Computed values

formula, system, method, remark, oxygen-17 quadrupolar coupling C_Q [MHz]
amorphous InGaZnO4 of low density (5.53 g/cm³), "O atom (bonded to 1 Ga and 2 Zn at 1.84 to 1.96 Å), defect-free, quenched sample 7", HSE06 on r2SCAN geometries, such values missed their lab check; a learned potential made the glass, 4.81